First-principles data

Task: estimate the transition-state theory on HSE06-D3(BJ)//r²SCAN+rVV10 result for the reaction O-H* + Ru(EtCp)(dmpd) → O-Ru(EtCp)* + Hdmpd (Ru(EtCp)(dmpd) = (2,4-dimethylpentadienyl)(ethylcyclopentadienyl)ruthenium) at a full inhibitor layer of bis(dimethylamino)dimethylsilane (bound by SiMe2(NMe2)2 + H* → SiC4H12N* + C2H7N; 2.1 per nm²), less one molecule per cell, on a-SiO₂ (4.1 OH/nm²) (1.45 nm² supercell, gas pressure 10 Pa) (remark: not checked against measurements; from a constrained structure, not a true saddle; one patch of a glass that a learned potential made; the reference layer relaxed to a lower form; the slab has a lower form; with estimated vibrations).
Answer: activation energy of the reaction from the adsorbed state, from the local Arrhenius slope at 250 °C 1.19 eV, base-10 logarithm of the unimolecular rate constant from the adsorbed state in s⁻¹ at 250 °C 1.9, log10 kr (reverse reaction, kr in s⁻¹) at 250 °C 12.1 and log10 of the reaction probability per impingement at T = 250 °C -9.1

Task: estimate the transition-state theory on HSE06-D3(BJ)//r²SCAN+rVV10 result for the reaction [C2H3O2]* + Mo(MeCp)(CO)2(NO) → [C2H3O2]Mo(MeCp)(CO)(NO)* + CO (Mo(MeCp)(CO)2(NO) = dicarbonyl(methylcyclopentadienyl)(nitrosyl)molybdenum) at a full inhibitor layer of acetic acid (bound by AcOH + NH2* → C2H3O2* + NH3; 4.3 per nm²), less one molecule per cell, on amorphous Si₃N₄ with surface densities of 4.3 NH₂ and 4.3 NH per nm² (1.16 nm² supercell, gas pressure 10 Pa) (remark: not checked against measurements; its edge-sharing tetrahedra may be unusually reactive; one patch of a glass that a learned potential made; the slab has a lower form; with estimated vibrations).
Answer: activation energy of the reaction from the adsorbed state, from the local Arrhenius slope at 250 °C 1.77 eV, base-10 logarithm of the unimolecular rate constant from the adsorbed state in s⁻¹ at 250 °C -4.0, log10 kr (reverse reaction, kr in s⁻¹) at 250 °C 6.9, activation energy from the local Arrhenius slope for gaseous product desorption at 250 °C 0.20 eV, log10 k_des (k_des in s⁻¹) for the gaseous product at 250 °C 11.9 and log10 of the reaction probability per impingement at T = 250 °C -14.4

Task: estimate the transition-state theory on optB88-vdW//r²SCAN+rVV10 result for the reaction Ru(EtCp)(dmpd) → C14H19Ru* + H* (by C-H scission; Ru(EtCp)(dmpd) = (2,4-dimethylpentadienyl)(ethylcyclopentadienyl)ruthenium) at a full inhibitor layer of butanal (bound by butanal → C4H7O* + ½ H2; 3.8 per nm²), less one molecule per cell, on bare Ru(0001) (1.57 nm² cell, gas at 10 Pa) (remark: not checked against measurements; with estimated vibrations).
Answer: activation energy of the reaction from the adsorbed state, from the local Arrhenius slope at 250 °C 0.54 eV, base-10 logarithm of the unimolecular rate constant from the adsorbed state in s⁻¹ at 250 °C 8.8, log10 kr (reverse reaction, kr in s⁻¹) at 250 °C 6.6 and log10 of the reaction probability per impingement at T = 250 °C -1.8

Task: estimate the transition-state theory on rev-vdW-DF2//r²SCAN+rVV10 result for the reaction O-H* + MoCl5 → O-MoCl4* + HCl at a full inhibitor layer of trimethoxy(propyl)silane (bound by Si(nPr)(OMe)3 + H* → SiC5H13O2* + CH4O; 1.8 per nm²) on TiN(111) terminated by a full O overlayer where the next N plane would sit, with one H per three O (1.62 nm² supercell, gas pressure 10 Pa) (remark: not checked against measurements; each molecule is taken to wait as the bound ion; from a constrained structure, not a true saddle; the adsorbed precursor is ionized, so this holds only at about one per cell; with estimated vibrations).
Answer: activation energy of the reaction from the adsorbed state, from the local Arrhenius slope at 400 °C 0.89 eV and base-10 logarithm of the unimolecular rate constant from the adsorbed state in s⁻¹ at 400 °C 6.8

Q: What does transition-state theory on rev-vdW-DF2//r²SCAN+rVV10 give for the reaction Hf(NMe2)4 → C8H23HfN4* + H* (by C-H scission; Hf(NMe2)4 = tetrakis(dimethylamido)hafnium) at a full inhibitor layer of methanethiol (bound by MeSH → CH3S* + ½ H2; 8.1 per nm²) on bare (110) face of tungsten (1.48 nm² supercell, gas pressure 10 Pa) (remark: not checked against measurements; with estimated vibrations)?
A: The activation energy of the reaction from the adsorbed state, from the local Arrhenius slope at 250 °C is 3.32 eV, the base-10 logarithm of the unimolecular rate constant from the adsorbed state in s⁻¹ at 250 °C is -23.5 and the log10 of the reaction probability per impingement at T = 250 °C is -37.5.